Crystal, Case, Functional, Remark, Enthalpy change from the free reactants at 298 K [kJ mol⁻¹]
the product complex of the gas-phase protolysis Cu(dmap)2 + HI → Cu(dmap)I + Hdmap, "doublet; Hdmap: 1-dimethylamino-2-propanol, dmap: 1-dimethylamino-2-propoxide", PBE0-D3(BJ)//ωB97X-D3(BJ), not checked against measurements, -142.1